First-principles data

1. interstitial H near the interface of SiO2 on the polar faces of 4H-SiC (model 3), 1.2 Å into the amorphous SiO2 from interface 1, the Si face, (0001), of 4H-SiC against SiO2, bonded to 1 C at charge +1, bonded to 1 Si at charge -1: HSE (remark: one site in one model; this method missed its lab check) E_opt(+1 → 0) above EV of 4H-SiC 2.43 eV, reorganisation energy released in charge state 0 after vertical charge transition from +1 0.67 eV, E_opt(0 → +1) above EV of 4H-SiC 0.87 eV, reorganisation energy released in charge state +1 after vertical charge transition from 0 0.89 eV, configuration coordinate displacement ΔQ for the +1/0 transition 1.9 amu^½ Å
2. amorphous In-Zn oxide (In:Zn = 1:3), In atom (with a share of the trapped electrons; neighbours O at 2.14, 2.18, 2.26 and 2.41 Å; nearest metal In at 2.93 Å; 2.09 Å from the defect) at an O vacancy (charge 0; the missing O was bonded to 2 In and 1 Zn; nearest metals In at 2.0 Å, In at 2.1 Å, Zn at 2.6 Å, Zn at 2.8 Å and Zn at 3.4 Å): r²SCAN (remark: a learned potential made the glass; it may ionize in a larger cell) increase in s-electron count within the atomic sphere relative to the same atom without the defect 0.12
3. wurtzite AlN (P63mc), Pt on Al's site, net spin 1 μB at charge -2 and 0 μB at charge -3: DD-r2SCAN configuration coordinate displacement ΔQ for the -2/-3 transition 5.73 amu^½ Å, largest single-atom relaxation between charge states -2 and -3 0.38 Å
4. bare WC(0001), ending in W, ordered monolayer of the carboxylic acid C7H6O2 (R-COOH → RCOO* + ½ H2, R = phenyl), 3.42 molecules per nm², 1 per cell: rev-vdW-DF2 (remark: this kind of calculation missed its lab check; such tilts were far too large) tail-group tilt (from surface normal) 2 °
5. Zn4SeS3 (P-43m), Cd on Zn's site, an ordered alloy: DD-RSH-CAM (remark: a further charge may be stable) only stable charge state 0.00 e
6. Al(CH3)Cl2 on Rh(100): rev-vdW-DF2 (remark: some starts fell apart, so it may be short-lived) d_min(Al–Rh), adsorbate Al to surface Rh 2.44 Å, d_min(Cl–Rh), adsorbate Cl to surface Rh 2.43 Å, aluminum–carbon bond length in the adsorbate 1.96 Å, carbon–hydrogen bond length in the adsorbate 1.10 Å, maximum Al–Cl bond distance in the adsorbate 2.36 Å
7. a-InGaZnO4 (cooled at 270 K/ps) with interstitial O, at a site where it rests at charge 0 as a peroxide ion, with O bonded to Zn at 2.01 Å, Zn at 2.05 Å, In at 2.34 Å, and O bonded to Zn at 2.06 Å, Ga at 2.14 Å, Fermi level at the conduction band minimum, against ½O2: HSE (remark: a learned potential made the glass; not checked against measurements, and a related check on crystals missed; one site in one model; includes a lasting rearrangement of the glass) defect formation energy, q = 0 0.86 eV
8. the reaction SiCl4* → SiCl3* + Cl* on Si-terminated C54-TiSi2(111) precovered with 3.7 CH3CH(CH3)O per nm², 1.36 nm² cell: RPBE//rev-vdW-DF2 (remark: the surface itself rearranges; the barrier may be too low, as DFT didn't follow the whole path) transition-state energy referenced to the vapour-phase reactant 1.32 eV
9. splitting of SiClCH3* into CH3* and SiCl* on the (010) face of NiSi terminated by nickel and silicon (b the shortest axis, c the longest): optB88-vdW//rev-vdW-DF2 (remark: not checked against measurements) surface reaction energy ΔE, each adsorbate in its own cell -0.21 eV
10. cubic ZnS, substitutional Cr impurity at the Zn site, in its lowest form at each charge: r²SCAN (remark: not checked against measurements) V_rel (q = 0) 3.4 Å3, min. slope of formation energy vs. (001) biaxial tensile strain across orientational variants of the defect, charge 0 -62 meV/%, maximum dE_f/dε over defect orientations for biaxial tensile strain in the (001) plane, charge state 0 11 meV/%, minimum ∂E_form/∂ε over orientations, uniaxial tension along [110] with lateral relaxation, charge state 0 -32 meV/%, highest slope of formation energy vs. tensile strain among defect orientations, uniaxial stress along [110], charge 0 6 meV/%
11. previously adsorbate-free (110) face of rutile-structure GeO2 loaded with 5.6 HF per square nanometer, 1.07 nm² cell: r2SCAN+rVV10 (remark: from a provisional projection; sensitive to the slab's thickness) arithmetic mean of the H-O ICOHP over added H atoms bonded to 1 O -9.01 eV, average H–O ICOBI of added H atoms coordinated to 1 O 0.72
12. amorphous In-Zn oxide (In:Zn = 1:5), In atom (neighbours O at 2.11, 2.12, 2.12, 2.22 and 2.25 Å; nearest metal Zn at 3.07 Å; 3.85 Å from the defect) at an O vacancy holding one H (charge 0; as H on metal; the missing O was bonded to 1 In and 3 Zn; nearest metals Zn at 1.7 Å, Zn at 2.0 Å, Zn at 2.2 Å, In at 2.7 Å and Zn at 3.2 Å): r²SCAN (remark: a learned potential made the glass) Ns↑ − Ns↓ in the atom's PAW sphere 0.002 electrons, on-site p spin magnetisation within the PAW radius 0.003 electrons, atomic d spin population ρd within the PAW radius 0.001 electrons
13. amorphous oxide with a metal composition of In:Ga:Zn = 2:1:3, O atom (of those within 4 Å) whose 1s level changes most at an O vacancy (charge 0): r²SCAN (remark: such values missed their lab check; a learned potential made the glass; some sites may ionize in a larger cell; some sites include a lasting rearrangement of the glass) mean magnitude of the nuclear quadrupole coupling constant C_Q of ¹⁷O over the 5 sites bonded to 1 In, 1 Ga and 2 Zn 2.37 MHz
14. cubic Y2O3 (Ia-3), Zr on Y's site next to Zr on Y's site, charge -1, spin 1/2, on the Y site with 6 O at a mean 2.28 Å and the Y site with 6 O at a mean 2.28 Å, about C1 symmetry, nucleus: Y with 6 O at 2.25 to 2.36 Å, 3.76 Å from the atom with the most spin: HSE (remark: hardly checked against measurements for such a metal; the isotropic part lacks core polarization) isotropic part of the ⁸⁹Y hyperfine tensor -2.70 MHz, A_dip(⁸⁹Y) (A∥ = A_iso + 2A_dip) -1.38 MHz
15. second intermediate in the aqueous cleavage of the Si-P bond of SiH2(OH)-PH2 (a cluster model of phosphorus-doped silicon) by F⁻ with NH4⁺, 3 further explicit waters, etchant at 1 mol/L, its parts already together, associative path; at this point: with the bond broken and a new group on the center: ωB97M-V/SMD//B3LYP-D4 intrinsic atomic orbital partial charge on the central silicon atom 1.44 e, leaving-phosphorus IAO charge -0.57 e, Wiberg bond index of the newly formed Si–F bond 0.60
16. amorphous In-Ga-Zn oxide (In:Ga:Zn = 1:1:4), O atom (bonded to 1 In, 1 Ga and 2 Zn at 1.87 to 2.28 Å), defect-free, quenched sample 6: LAK on r2SCAN geometries (remark: such values missed their lab check; a learned potential made the glass) ¹⁷O quadrupolar coupling constant C_Q 1.49 MHz
17. gas-phase dissociation Y(NH2)(OEt)2⁺ → Y(OEt)2⁺ + NH2: ωB97M-V//ωB97X-D3(BJ) (remark: not checked against measurements) ΔE_diss(0 K) 1.46 eV
18. zinc-blende GaP (F-43m), Li on Ga's site, net spin 1 μB at charge -1 and 0 μB at charge -2: r²SCAN (remark: depends on the cell's size; this method missed its lab check) (-1/-2) thermodynamic transition level above the valence band edge 0.33 eV, (-1/-2) thermodynamic transition level below the conduction band edge 1.52 eV
19. amorphous gallium zinc oxide with an atomic Ga:Zn ratio of 1:2, O atom (bonded to 4 Zn; to 3 Zn without the defect; 3.85 Å from the defect) at interstitial H (charge -1; as a hydroxyl; nearest metals Ga at 2.3 Å, Ga at 2.5 Å, Ga at 2.5 Å, Zn at 3.0 Å and Zn at 3.5 Å): r²SCAN (remark: not checked against measurements; a learned potential made the glass; metals trap two of the electrons, and in HSE06 such forms are almost never as stable as charge +1; without the cell's charged background, about 0.2 eV higher per unit of positive charge; with the core hole its sign may differ) initial-state oxygen 1s core-electron binding energy minus its mean value in the film without defects -0.54 eV, initial-state contribution to the O 1s binding energy shift, referenced to the same atom with no defect present 0.15 eV
20. amorphous oxide with a metal composition of In:Ga:Zn = 3:2:1, In atom (bonded to 5 O; 3.81 Å from the defect) at interstitial H (charge -1; as H on metal; nearest metals Zn at 1.7 Å, In at 1.8 Å, In at 2.6 Å, In at 3.3 Å and Ga at 3.7 Å): r²SCAN (remark: such values missed their lab check, which had only other elements; a learned potential made the glass; usually not the lowest form at this charge) ¹¹⁵In NMR quadrupolar coupling parameter C_Q 201 MHz, η (EFG) 0.54
21. amorphous gallium zinc oxide with an atomic Ga:Zn ratio of 2:1, O atom (neighbours Ga at 1.87 Å (which has 4 O), Ga at 1.89 Å (4 O), Ga at 2.04 Å (5 O); 3.32 Å from the defect) at an O vacancy with one H 2.5 Å away (charge -1; as H on metal; the missing O was bonded to 2 Ga and 2 Zn; the metals nearest to the vacant site are Zn at 1.6 Å, Ga at 2.1 Å, Ga at 2.2 Å, Zn at 2.4 Å and Ga at 3.6 Å): r2SCAN ΔSCF (remark: not checked against measurements; a learned potential made the glass; metals trap two of the electrons; without the cell's charged background, about 0.2 eV higher per unit of positive charge) ΔBE(O 1s) relative to the O mean in the defect-free film 0.06 eV
22. Cu2Al3 (P-3m1, No. 164), free-standing 0.74 nm diameter [10-10] nanowire, 21 atoms per repeat, as Al13Cu8: RPBE on rescaled r2SCAN geometries (remark: partly reconstructed from the ideal cut) DOS at EF 0.463 states/(eV atom)
23. α-cristobalite SiO2(101) with 4.9 single silanols per nm², reaction O-Mn(iPr-amd)* + NH3 → O-Mn(NH2)* + HiPr-amd (co-reactant's ligand exchange; following O-H* + Mn(iPr-amd)2 → O-Mn(iPr-amd)* + HiPr-amd; the grafted Mn is bonded to one O and one OH of the surface; iPr-amd = N,N'-diisopropylacetamidinato), 1.63 nm² cell: ωB97M-V//r2SCAN+rVV10 (remark: not checked against measurements; other bonds change too) reaction energy ΔE, separated reactants → separated products -0.06 eV
24. α-AlF3(01-12) at its sixfold-coordinated site, ligand transfer F* + AlCl(CH3)2 → CH3* + AlFCl(CH3), which hands CH3 to a top Al atom (originally bonded to 6 F; already with 2 CH3 in place of as many F), 1.92 nm² cell: rev-vdW-DF2//r2SCAN+rVV10 (remark: r2SCAN+rVV10 missed its lab check on barriers; a higher saddle may lie on the way; a lower path may exist; other bonds change too; the barrier may be largely the molecule's release from another site) reaction barrier with respect to the adsorbed reactant 1.09 eV, transition state energy with respect to the separated reactants -0.72 eV, barrier for the reverse step, starting from an intermediate 0.69 eV, overall activation energy with desorption included, taken as the largest climb from any state to a later one 2.39 eV
25. BN (F-43m, No. 216), substitutional vanadium impurity at the B site, charge 0, spin 1, about Td symmetry, nucleus: B with 4 N at 1.56 Å, 3.61 Å from the atom with the most spin, mean of 6 alike: r2SCAN on HSE06 geometries (remark: in a test radical the isotropic part was over 25% off the all-electron value) ¹¹B isotropic HFCC 0.16 MHz, ¹¹B anisotropic hyperfine constant b (A∥ = a + 2b) 0.57 MHz
26. β-Ga2O3 (C2/m, No. 12), missing O atom paired with a substitutional Ca impurity at the Ga site, on the Ga site with 4 O neighbours at a mean 1.84 Å and the O site with 3 Ga neighbours at a mean 1.91 Å, net spin 2 μB at charge +3 and 1 μB at charge +2: HISS (remark: such values missed their lab check) vertical emission energy for radiative electron capture at charge state +3 2.89 eV
27. the aqueous oxidation of the Si-H bond of Si(SiH3)3-H (a cluster model of silicon) by HO2⁻, no further explicit waters, etchant at 1 mol/L, multistep oxidation: B3LYP-D4/C-PCM (remark: this method missed its lab check; B3LYP-D4 and ωB97M-V disagree, so the saddle may be misplaced; with so few waters the barrier may be far off) Gibbs free energy increase at 25 °C between the two points that define the ωB97M-V barrier 42.9 kJ/mol
28. amorphous oxide with a metal composition of In:Ga:Zn = 5:1:3, O atom (bonded to 3 In and 1 Zn; 2.66 Å from the defect) at interstitial H (charge -1; as a hydroxyl; nearest metals Zn at 2.5 Å, Zn at 2.8 Å, In at 2.8 Å, In at 2.8 Å and Zn at 2.8 Å): LAK on r2SCAN geometries (remark: such values missed their lab check; a learned potential made the glass; it may ionize in a larger cell; metals trap two of the electrons, and in HSE06 such forms are almost never as stable as charge +1; includes a lasting rearrangement of the glass) ¹⁷O quadrupolar coupling constant C_Q 2.95 MHz
29. MgZn3Se4 (P-43m, No. 215), substitutional Pt impurity at the Mg site, an ordered alloy: HSE (remark: spin-orbit coupling matters here, and is left out; less sure for a partly filled d or f shell; a charge may not be stable; the host's gap may be too narrow) (-1/-2) thermodynamic transition level above the valence band edge 2.53 eV, (-1/-2) thermodynamic transition level below the conduction band edge 0.11 eV
30. diamond-cubic Ge (Fd-3m), Pd on Ge's site, in its lowest form at each charge: HSE (remark: a charge isn't stable at this strain) formation energy shift for q = +1 at EF = EV under -2% in-plane biaxial strain on (001), energetically preferred orientation -94 meV, formation energy shift for q = +1 at EF = EV under +2% in-plane biaxial strain on (001), energetically preferred orientation 87 meV, formation energy at -1% strain under [110] uniaxial stress relative to the unstrained crystal, charge state +1, energetically most favourable orientation, Fermi level at the valence band maximum 35 meV
31. TiN(111), with a full layer of O in the places of the next N, and H on one O in three, N atom (in C12H35HfN4; bonded to H, 2 C and Hf; donating an H bond to O; one of 3 alike) of reacted Hf(NEtMe)4 (turned into C12H35HfN4 (with H3 from the slab, on O)), coverage 0.62 per nm²: r2SCAN+rVV10 (remark: an idealized termination; other products may be lower) interatomic distance between bonded N and H atoms 1.10 Å, smallest bond length d(N–C) 1.48 Å, longest N-C bond distance 1.50 Å, interatomic distance between bonded N and Hf atoms 2.20 Å, hydrogen-bond distance from the donated H to the O acceptor 1.41 Å, height above the topmost non-hydrogen atom of the adsorbate-free surface 2.3 Å
32. SiH2CH3 adsorbed on Si-terminated IrSi(011) (axes b < a < c) precovered with 5.1 F per nm², 1.57 nm² cell: RPBE//rev-vdW-DF2 (remark: the same calculation in rev-vdW-DF2 missed its lab check on clean surfaces) formation energy relative to CH4(g), SiH4(g) and H2(g) -0.55 eV, coverage-induced change in adsorption energy from the clean surface (positive if weaker) 0.02 eV